Computed values

formula & space group & method & result \\
\hline
CsNaTe & P$\bar{6}$m2, no. 187 & PET-OMAD-S (machine-learned potential) & shear modulus (Hill average) 6.80 GPa; Young's modulus (Hill average) 17.50 GPa; elastic constant C11 31.04 GPa; elastic constant C12 15.98 GPa; elastic constant C13 5.56 GPa; elastic constant C33 17.19 GPa \\
SrCaPt2Ga4 & Amm2 & PET-OMat-S (machine-learned potential) & shear modulus (Hill average) 27.90 GPa; Young's modulus (Hill average) 72.97 GPa; Poisson's ratio (Hill average) 0.308; longitudinal speed of sound in a polycrystal 3.565 km/s; transverse speed of sound in a polycrystal 1.879 km/s; elastic Debye temperature 227.0 K \\